Computed values

Compound	Symmetry	Case	Functional	Remark	Result
cubic rhodium aluminide	Pm$\bar{3}$m	freestanding 4 nm (110) film, number of atomic layers: 19, T: 300 K, transport axis: [001]	r²SCAN	not checked against measurements	ballistic conductance per width 24.5 G₀/nm; ballistic conductance per cross-sectional area 0.474 ×10¹⁵ S/m²; ratio to the bulk's ballistic conductance per area 1.01; ratio to the bulk's conductivity (at the same constant relaxation time) 0.875
gas-phase reaction Sn(NEtMe)4 → SnH(NEtMe)3 + MeN=CHMe	-	-	transition-state theory on ωB97M-V//PBE0-D3(BJ)	not checked against measurements	log10 of the high-pressure rate constant in s⁻¹ (200 °C) -11.5; log10 of the high-pressure rate constant in s⁻¹ (300 °C) -7.2; log10 of the high-pressure rate constant in s⁻¹ (400 °C) -4.1
monolayer of MoS2	-	one impact of a neutral 15 eV Ar atom, incident along the normal, on a line that passes 1.44 Å from S at the top and 1.89 Å from S at the top, slab at 0 K, depths below the host's highest atom, negative above it	r²SCAN molecular dynamics	one trajectory, not a mean	depth of the projectile (at 1.3 fs) -3.44 Å; depth of the projectile (at 8.9 fs) -2.79 Å; depth of the projectile (at 16.6 fs) -2.14 Å; depth of the projectile (at 24.8 fs) -1.50 Å; depth of the projectile (at 32.7 fs) -1.00 Å; depth of the projectile (at 38 fs) -0.77 Å
gaseous IrCp(CO)(NH3)	-	name: ammine(carbonyl)(cyclopentadienyl)iridium	ωB97X-D3(BJ)	-	zero-point energy 3.606 eV
V_O near the interfaces of a HfO$_{2}$/SiO$_{2}$ bilayer on Si(110)	-	in SiO$_{2}$ (amorphous), 2.5 Å away from its boundary with the upper (110) side of the Si slab, interface no. 1, site with 2-fold silicon coordination	HSE	one site in one model	net spin moment (charge state +2) 0.00 μB; shortest distance across the vacancy, Si-Si (charge state +2) 4.06 Å
TiO$_{2}$ (anatase, 8 f.u.) with Ti partially replaced by 1 Pb and 2 Ta	-	most stable configuration found, fully relaxed cell, P2 symmetry, ideal anatase axes with a ≤ b	PBEsol on r²SCAN+rVV10 geometries	this method missed its lab check	optical permittivity along a 5.98; optical permittivity along b 5.98; optical permittivity along c 5.50
hydroxylated α-Al$_{2}$O$_{3}$(0001) (15.3 bridging OH/nm²)	-	band of the O-H stretch of hydrogen-bonded OH bonded to two Al (the lower in wavenumber of 2 such; one mode per cell) at the reacting site after the step O-H* + SiMe3(NMe2) → O-SiMe3* + HNMe2, 1.4 nm² supercell	GGA-PBEsol	not checked against measurements; the product may have lower forms; rough, from few k-points	infrared intensity (per cell, summed over both in-plane directions) 510 km/mol
initially clean monoclinic HfO$_{2}$($\bar{1}$11) with 5.3 O per nm² each replaced by 2 Cl	-	reaction O(surface) + 2 HCl(g) → 2 Cl(surface) + H2O(g), surface unit cell of 1.31 nm²	HSE06//r²SCAN+rVV10	not checked against measurements; a rebuilt layer, which a real surface needn't reach	mean reaction energy (from zero up to this coverage) -0.86 eV; mean reaction energy (from 3.1 per nm² up to this coverage) -0.08 eV
2-atom Mo cluster on CH$_{3}$-terminated Si(111), with one CH$_{3}$ per top-layer Si atom	-	without surface reaction	HSE06+D3(BJ)//r²SCAN+rVV10	the same calculation in r2SCAN+rVV10 missed its lab check; rests on an intact structure that is metastable against reacting with the surface	energy of the heaped or upright form less the flat-lying form 0.11 eV
electron-induced cleavage of a free TaO(OH)$_{3}$ molecule into neutral TaO(OH)$_{2}$, the OH⁺ fragment ion and 2 outgoing electrons	-	-	B2GP-PLYP-D3(BJ)//ωB97X-D3(BJ)	not checked against measurements	thermochemical threshold energy at 0 K 18.46 eV
CH$_{2}$CCH* dissociation into CH$_{2}$C* and CH* on the N/Ti-terminated TiN(100) surface	-	-	harmonic transition-state theory on RPBE//rev-vdW-DF2	-	log10 of the forward rate constant in s⁻¹ (200 °C) -12.7; log10 of the forward rate constant in s⁻¹ (300 °C) -8.5; log10 of the forward rate constant in s⁻¹ (400 °C) -5.5; log10 of the backward rate constant in s⁻¹ (300 °C, per site at unit coverages) 9.1
3-hexyne adsorbed on bare monoclinic WO3(001)	-	non-dissociative adsorption, θ = 0.92 nm⁻²	r²SCAN+rVV10	the gap nearly closes, so it's sensitive to the cell and method	adsorption energy (negative if bound) -1.55 eV
polar o-HfO$_{2}$ with 6.25% of the cations replaced by Si	-	zero external stress, random alloy modelled by one Hf$_{30}$Si$_{2}$O$_{64}$ SQS	HSE	not checked against measurements	calculated band gap (counting any defect levels) 6.12 eV
a rearranged form of amorphous SiO2 with free OH, after adsorbing 0.7 HCl per nm²	-	1.45 nm² cell	r²SCAN+rVV10	a rebuilt layer, which a real surface needn't reach; one patch of a glass that a learned potential made	highest occupied level of the slab's upper half (relative to vacuum) -8.48 eV; lowest unoccupied level of the slab's upper half (relative to vacuum) -2.20 eV
organosilicate glass (SiCOH) with one methyl group to each Si (modelled as Si22C22O33H66)	-	reaction Si-O + H2O → Si-OH + H-O of one molecule with one Si-O bond, at one 1.62 Å bond picked for a low transition state, with the attacked Si bonded to 3 O and 1 C, and the leaving O to 2 Si at an angle of 152° to the bond	transition-state theory on r²SCAN+rVV10	not checked against measurements; the glass is a bond-switching model; no tunnelling or back reaction	log10 of the prefactor in s⁻¹ (including the zero-point term, 25 °C) 13.8; log10 of the rate constant in s⁻¹ (once the molecule is beside the bond, 400 °C) 3.3; log10 of the rate per bond in s⁻¹ (in equilibrium with the gas at 1 bar, 400 °C) -2.6; log10 of the prefactor in s⁻¹ (including the zero-point term, 400 °C) 12.8; log10 of the rate constant in s⁻¹ (once the molecule is beside the bond, 900 °C) 7.0; log10 of the rate per bond in s⁻¹ (in equilibrium with the gas at 1 bar, 900 °C) 0.7
aqueous C$_{6}$H$_{14}$NO$_{4}$⁺ ion	-	singlet, protonated at alcohol O ×2, amine N and carboxyl O; ligand, in any protonation state: bicinate	B3LYP-D4/C-PCM with no outer waters	-	highest harmonic wavenumber 3778 cm-1
dissociation of BN(C(CH$_{3}$)(NCH$_{3}$))(CH$_{3}$)* into Me-amd* and B* on the Ru(10$\bar{1}$5) surface	-	Me-amd: N,N'-dimethylacetamidinate	harmonic transition-state theory on rev-vdW-DF2	this method missed its lab check on barriers	log10 of the forward rate constant in s⁻¹ (200 °C) 3.8; log10 of the forward rate constant in s⁻¹ (300 °C) 5.4; log10 of the forward rate constant in s⁻¹ (400 °C) 6.5; log10 of the backward rate constant in s⁻¹ (300 °C, per site at unit coverages) 5.5
β-Ga2O3	C2/m	Co on Ga's site, charge -1, spin 3/2, on the Ga site with 6 O at a mean 2.00 Å, about Cs symmetry, nucleus: O with 2 Ga at 1.80 to 1.89 Å and 1 Co at 2.05 Å, 2.05 Å from the atom with the most spin, mean of 2 alike	PBEsol on HSE06 geometries	-	isotropic ¹⁷O hyperfine coupling a -15.9 MHz; axial ¹⁷O hyperfine coupling b (A∥ = a + 2b) -3.34 MHz; net spin on the atom (in its Voronoi cell) 0.072 electrons
amorphous InGaZnO4 of low density (4.75 g/cm³)	-	Ga atom (bonded to 4 O at 1.80 to 1.89 Å), defect-free, quenched sample 1	LAK on r²SCAN geometries	such values missed their lab check; a learned potential made the glass	quadrupole coupling C_Q of ⁷¹Ga 15.9 MHz
isolated neutral Rb–Ta atom pair	-	lowest-energy electronic solution found, vs. two non-interacting atoms	scalar-relativistic PBE0	not checked against measurements	interaction energy (0.35 Å apart) 9172.0 eV; interaction energy (0.4 Å apart) 6278.4 eV; interaction energy (0.45 Å apart) 4430.7 eV; interaction energy (0.5 Å apart) 3169.5 eV; interaction energy (0.6 Å apart) 1658.2 eV; interaction energy (0.7 Å apart) 935.3 eV
acac* → CH$_{3}$C(O)CHC(CH$_{2}$)O* + H* reaction on aluminum/iridium-terminated IrAl(110)	-	acac: acetylacetonate	harmonic transition-state theory on r²SCAN+rVV10//rev-vdW-DF2	the same calculation in rev-vdW-DF2 missed its lab check on barriers	log10 of the forward rate constant in s⁻¹ (200 °C) 8.2; log10 of the forward rate constant in s⁻¹ (300 °C) 9.1; log10 of the forward rate constant in s⁻¹ (400 °C) 9.7; log10 of the backward rate constant in s⁻¹ (300 °C, per site at unit coverages) 3.7
isolated neutral Ar–V atom pair	-	lowest-energy electronic solution found, vs. two non-interacting atoms	scalar-relativistic r²SCAN	not checked against measurements; r2SCAN's free V atom has a configuration that isn't the lowest in CCSD(T)	interaction energy (0.8 Å apart) 189.4 eV; interaction energy (0.9 Å apart) 117.8 eV; interaction energy (1 Å apart) 78.55 eV; interaction energy (1.1 Å apart) 53.81 eV; interaction energy (1.2 Å apart) 36.89 eV; interaction energy (1.3 Å apart) 25.40 eV
zinc-blende GaAs	F-43m	Si on As's site, charge -1, no free-carrier scattering, 1e20 defects/cm³	HSE06 (partly with r²SCAN force constants) + T-matrix and Boltzmann transport	the same calculation in r2SCAN missed its lab check on dopants that give free carriers; the defect's scattering is probably a little low	lattice thermal conductivity at 200 K 59.4 W/(m K); lattice thermal conductivity at 400 K 29.1 W/(m K); lattice thermal conductivity at 600 K 18.9 W/(m K)
Al in place of one Ti atom 0.6 Å below the Si/Ti-terminated C54-TiSi2(131) surface	-	axes a < b < c	BEEF-vdW on rescaled rev-vdW-DF2 geometries	the same calculation in rev-vdW-DF2 missed its lab check on pure metals	substitution energy (Al taken from solid Al, Ti returned to solid Ti) 2.01 eV; segregation energy (from the like site 4.6 Å deep, negative if this site is favored) -0.65 eV